Calculated properties

Task: estimate the PET-OMAD-S (machine-learned potential) result for the (001) surface plane of Sc3Mo4 in I4/mmm (film thickness 12.6 Å).
Answer: surface energy 0.73 J/m2

Q: What does PBEsol give for the (001) surface plane of Pd4Te in P-42_1c (film thickness 14.4 Å)?
A: The surface energy is 1.26 J/m2.

Task: estimate the PBEsol result for the (110) surface plane of Pd3ZnIn2 in P4/mmm (film thickness 11.2 Å).
Answer: surface energy 1.05 J/m2

Task: estimate the HSEsol result for the (10-10) surface plane of ZrNi3Zn2 in P-3m1 (film thickness 10.8 Å) (remark: doubtful: it includes the strain energy of another functional's geometry).
Answer: surface energy 2.06 J/m2